DFT results

Compound & Space group & Case & Method & Electronic DOS in a window of about ±0.4 eV centered on the Fermi energy [states/eV per atom] \\
\hline
YAlSn₂ & P4/mmm, #123 & - & r2SCAN+D3(BJ)-ATM & 0.431 \\
Pd20Te7 & R-3 & Bi substituting for Pd (site 3 of 4), 1 in 20 & SG4 & 0.477 \\